| crystal | space group | method | mean distance from the Co site to its 12 nearest neighbours [Å] |
|---|---|---|---|
| CoAuAg6In4 | Cm | GGA-PBEsol | 2.877 |